Q: What does rev-vdW-DF2//r²SCAN+rVV10 give for CO adsorbed on dried amorphous SiO2, with strained, exposed Si and 1.4 free OH per nm² (coverage 0.69 per nm², intact) (remark: the same calculation in r2SCAN+rVV10 missed its lab check; one small patch, and a learned potential made the glass; the surface is metastable, as it has a lower form; at best metastable, as a reacted form is lower in r2SCAN+rVV10)?
A: The adsorbate binding energy Eb (more negative = stronger binding) is -0.23 eV.

Q: What does r²SCAN+rVV10 give for the reaction GeH4(g) → GeH3* + H* (dissociative adsorption) at the two atoms of one dimer (bare Si and bare Si) on clean (2×1)-reconstructed Si₀.₅Ge₀.₅(001) under −2.0% epitaxial strain, matched to Si (surface cell area 2.36 nm²) (remark: one random arrangement of the alloy)?
A: The transition-state interatomic distance of the Ge–Si bond made in the reaction is 2.94 Å, the transition-state interatomic distance of the H–Si bond made in the reaction is 1.59 Å, the transition-state interatomic distance of the Ge–H bond broken in the reaction is 1.84 Å and the lower bound on ν‡ (imaginary mode, absolute value) is 237 cm⁻¹.

Q: What does r²SCAN+rVV10 give for a slab model of the orthorhombic Pca21 ZrO₂ (101) surface (free-standing, 7 cation layers) (without surface passivation, polar axis along [001]) (remark: not checked against measurements; it may have no barrier to the lower form; only metastable)?
A: The average bond length d_avg of O coordinated to 2 metal atoms at the surface with positive polarization charge is 2.02 Å, the mean Bader charge qB of μ_2-O at the surface on the positive side of the polarization is -1.28 e, the average bond length d_avg of O coordinated to 3 metal atoms at the surface with positive polarization charge is 2.15 Å and the mean Bader charge qB of μ_3-O at the surface on the positive side of the polarization is -1.32 e.

Task: estimate the r²SCAN+rVV10 result for Mn_5 on single-layer MoS₂ (lowest-energy structure found, unreacted with the surface) (remark: this method missed its lab check).
Answer: binding energy per atom relative to isolated adatoms (positive = bound) 0.81 eV and binding energy per atom relative to free atoms (positive = bound) 1.86 eV

Q: What does r²SCAN+rVV10 give for polar orthorhombic (Pca21) HfO₂ with Y on 6.25% of the cation sites and compensating vacancies on 1.56% of the O sites (one Hf₃₀Y₂O₆₃ quasi-random supercell as a single-domain (111) film, equibiaxial strain of +2%, Voigt axes set with 1 on the long axis and 3 on the polarization vector counted from the fluorite structure) (remark: not checked against measurements)?
A: The C11 is 306 GPa, the C22 is 378 GPa, the C33 is 377 GPa, the C23 is 113 GPa, the C13 is 81 GPa and the C12 is 110 GPa.

Task: estimate the r²SCAN result for an InAs(110) slab (space group F4̄3m) (As atom 2.44 Å beneath the outermost atom of a relaxed 1×1 slab, In–As-terminated on both sides, thickness 19.4 Å, interlayer spacing 2.16 Å at the cleavage plane).
Answer: z − z_bulk (z along the outward surface normal) -0.03 Å, magnitude of the lateral shift from the unrelaxed bulk position 0.01 Å, Bader charge -0.82 e and closest As-In contact 2.609 Å

Q: What does r²SCAN give for a Ga atom (bonded to 4 O; 3.11 Å from the defect) at interstitial H (charge +1; as a hydroxyl; nearest metals In at 2.6 Å, In at 2.8 Å, In at 2.9 Å, In at 3.0 Å and Ga at 3.1 Å) in amorphous In-Ga-Zn-O (In:Ga:Zn = 2:2:1) (remark: such values missed their lab check; a learned potential made the glass; the sign means little, as η is near 1)?
A: The C_Q (e²qQ/h) of ⁷¹Ga is -10.4 MHz and the electric field gradient asymmetry parameter is 0.99.

Q: What does RPBE ΔSCF on r²SCAN+rVV10 geometries give for a surface O atom (bonded to 3 Ru, and to Mo of the adsorbate; 0.4 Å above the adsorbate-free surface's top heavy atom) beside the adsorbed product of the step MoO2Cl2 → MoO2Cl* + Cl* on Ru(0001) slab with an ordered (2×2) overlayer of O adatoms in threefold hcp positions (¼ monolayer) (0.99 nm⁻² coverage) (remark: its lab check passed, but had no case like this; the product may have lower forms)?
A: The O 1s binding energy (referenced to the Fermi level, calibrated to one measured line) is 530.49 eV.

Task: estimate the ωB97M-V//PBE0-D3(BJ) result for the gas-phase reaction InMe2(nPr) → InHMe2 + propene (remark: not checked against measurements).
Answer: molar enthalpy of reaction, Δ_rH_m, at 298 K 89.5 kJ/mol, Gibbs energy change on reaction at 298 K and 1 bar 43 kJ/mol, Gibbs energy change on reaction at 500 K and 1 bar 8 kJ/mol and Gibbs energy change on reaction at 700 K and 1 bar -26 kJ/mol

Q: What does r²SCAN with HSE06 band edges give for K replacing Ga (K(Ga)) in GaAs?
A: The zero-phonon energy for hole capture at a centre of charge -2 is 0.78 eV.

Task: estimate the r²SCAN with HSE06 band edges result for Y on Ge's site in diamond-cubic Ge (space group Fd-3m) (with the pure elements as reservoirs) (remark: an unsure finite-size correction; not checked against measurements).
Answer: defect formation energy at mid-gap 1.21 eV and preferred defect charge q with the electron chemical potential at mid-gap -1 e

Q: What does optB88-vdW//rev-vdW-DF2 give for the reaction MoCp(CO)2(NO)(g) + 3/2 N2H4(g) → Mo(s) + 4 HCN(g) + 3 CO(g) + 7/2 H2(g) (remark: this method missed its lab check, putting depositions too far uphill)?
A: The ΔE_elec of reaction is 6.04 eV, the reaction free energy at 200 °C with each gas at 1 bar is -0.68 eV, the reaction free energy at 300 °C with each gas at 1 bar is -1.83 eV and the reaction free energy at 400 °C with each gas at 1 bar is -2.99 eV.

Q: What does r²SCAN+rVV10 give for a parallel bilayer of BN with its upper layer shifted 5/12 of the cell's long diagonal from Ab Ab stacking (under a vertical pressure of 4 GPa, sites lettered from the bottom, anions in capitals, Ab Bc is at 1/3) (remark: not checked against measurements)?
A: The energy (enthalpy) relative to Ab Bc stacking is 5.08 meV per unit cell, the van der Waals gap (distance between facing atomic planes) is 3.067 Å and the electrostatic potential offset between vacuum plateaus (top minus bottom) is 146.6 mV.

Q: What does r²SCAN + T-matrix and Boltzmann transport give for N on As's site in cubic BAs (space group F-43m) (neutral, 1e20 defects/cm³) (remark: this method missed its lab check)?
A: The lattice thermal conductivity at 300 K with a boundary scattering length of 20 nm is 19.3 W/(m·K), the lattice thermal conductivity at 300 K with a boundary scattering length of 100 nm is 55.8 W/(m·K) and the lattice thermal conductivity at 300 K with a boundary scattering length of 1000 nm is 130 W/(m·K).

Task: estimate the transition-state theory on optB88-vdW//r²SCAN+rVV10 result for the reaction N-H* + MoF6 → N-MoF5* + HF on a-Si₃N₄ with an areal density of 4.3 per nm² for NH₂ and 4.3 per nm² for NH (1.16 nm² supercell, gas pressure 10 Pa) (remark: r2SCAN+rVV10 missed its lab check on sticking probabilities; a lower path may exist; its edge-sharing tetrahedra may be unusually reactive; one patch of a glass that a learned potential made; the slab has a lower form).
Answer: log10 of the site-normalised net rate (s⁻¹) at 150 °C, parallel reactions not considered 4.1, log10 of the site-normalised net rate (s⁻¹) at 250 °C, parallel reactions not considered 3.3, log10 of the site-normalised net rate (s⁻¹) at 350 °C, parallel reactions not considered 2.6 and log10 of the site-normalised net rate (s⁻¹) at 450 °C, parallel reactions not considered 2.1

Q: What does r²SCAN+rVV10 give for a surface N atom (bonded to 3 H and Al; donating 3 H bonds to N; level with the surface's top heavy atom; one of 3 alike) of AlN(0001), with NH2 on three in four of the top Al atoms and NH3 on the rest (remark: the slab has an unscreened polarization field)?
A: The min. N-H bond distance is 1.02 Å, the length of the longest nitrogen–hydrogen bond is 1.04 Å, the interatomic distance between bonded N and Al atoms is 1.93 Å and the minimum d(H···A) for hydrogen bonds donated to N is 1.90 Å.

Task: estimate the ωB97M-V/SMD//B3LYP-D4 result for the reaction in which HO₂⁻ in water oxidizes the silicon–silicon bond of the Si model cluster Si(OH)₃-SiH₂OH (3 additional explicit water molecules, 1 M etchant, stepwise oxidation) (remark: this method missed its lab check; no saddle was found, so a constrained structure stands in for it).
Answer: electronic energy change from the separated reactants to the first transition state (forming the Si-O bond) -52.6 kJ/mol

Task: estimate the DD-PBE0 on HSE06 geometries result for a C interstitial defect (Cᵢ) in β-Ga₂O₃ (space group C2/m) (charge +3, spin 1/2, about Cs symmetry, nucleus: Ga with 6 O at 1.87 to 2.16 Å, 2.56 Å from the atom with the most spin) (remark: this charge is never the stable one).
Answer: Voronoi spin population of the atom 0.011 electrons

Q: What does ωB97M-V//ωB97X-D3(BJ) give for the gas-phase dissociative electron attachment e⁻ + Rh(EtCp) → Rh⁻ + EtCp (remark: not checked against measurements; an atom's spin-orbit lowering may be too small)?
A: The 0 K thermochemical threshold energy is 2.22 eV.

Task: estimate the RPBE at r²SCAN's lattice result for a N antisite on the Ga site (N(Ga)) in GaN (charge +2, Cs symmetry, local vibrational mode: the 2nd highest of 7).
Answer: wave number within the harmonic approximation 851 cm⁻¹

Q: What does r²SCAN give for the Pd adatom on Si-terminated MnP-type PdSi(011) (ideal cut, lowest-energy termination) (remark: not checked against measurements; this ideal face wouldn't be stable in equilibrium)?
A: The Vineyard attempt frequency along [100] is 10 THz and the imaginary frequency at the top of the migration barrier along [100], given as a positive number is 0.9 THz.

Q: What does transition-state theory on RPBE//r²SCAN+rVV10 give for the etch step NF3(g) → 2 F (each on 1 Hf) + NF (on 1 O) (NF3 breaking its N-F bond) on bare a-HfO₂ (surface unit cell of 1.19 nm²) (remark: not checked against measurements; one patch of a glass that a learned potential made)?
A: The log10 of the pseudo-first-order rate constant in s⁻¹ per free site, from the gas at 1 Torr and 25 °C is -3.3, the log10 of the pseudo-first-order rate constant in s⁻¹ per free site, from the gas at 1 Torr and 250 °C is -1.2 and the log10 of the pseudo-first-order rate constant in s⁻¹ per free site, from the gas at 1 Torr and 600 °C is 0.1.

Q: What does ωB97M-V//ωB97X-D3(BJ) give for gas-phase elimination of an atomic fluorine anion from C₂F₅I⁻ to leave CF₂ICF₂ (parent molecule: pentafluoroiodoethane) (remark: not checked against measurements)?
A: The dissociation energy at 0 K is 3.31 eV.

Task: estimate the harmonic transition-state theory on r²SCAN+rVV10//rev-vdW-DF2 result for *SiCl₂F → *SiCl₂ + *F on Mo₃Si(110) (Si-terminated) (remark: the same calculation in rev-vdW-DF2 missed its lab check on barriers).
Answer: log₁₀ of the forward rate constant kf (s⁻¹) at 200 °C 5.4, log₁₀ of the forward rate constant kf (s⁻¹) at 300 °C 6.7, log₁₀ of the forward rate constant kf (s⁻¹) at 400 °C 7.7 and log10(k_rev/s⁻¹) at 300 °C, per site at unit coverages 9.5